PET-OMAD-S (machine-learned potential) predicts that Ir2Rh (Immm) has a bulk modulus B of 356 GPa.
PBEsol predicts that tetragonal TaWIr₆ (P4/mmm) has a bulk modulus B of 368 GPa.
LDA gives orthorhombic Pb₄S₃Se (Pmmm) a bulk modulus B of 66 GPa.
SevenNet-0 (machine-learned potential) gives tetragonal ZrAlC₂ (P4/mmm) a bulk modulus B of 189 GPa.
PBEsol predicts that rhombohedral Tl₃VSeS₃ (R3m) has a bulk modulus B of 28 GPa.
PBEsol predicts that trigonal RbAu₃S₂ (P-3m1) has a bulk modulus B of 14 GPa.
SOGGA gives tetragonal NbW₃ (P4/mmm) a bulk modulus B of 291 GPa.
PET-MAD-S 1.6 (machine-learned potential) gives HgZn5Te6 (C222) a bulk modulus B of 46 GPa.
PBEsol predicts that cotunnite-type CaH₂ has a bulk modulus B of 50 GPa.
SevenNet-0 (machine-learned potential) gives tetragonal YZnGa₂ (P4/mmm) a bulk modulus B of 62 GPa.
PET-OMat-S (machine-learned potential) gives monoclinic Ga₄Al₂N₄SbP (Cm) a bulk modulus B of 110 GPa.
PBEsol predicts that orthorhombic TaW₂C₂ (Immm) has a bulk modulus B of 312 GPa.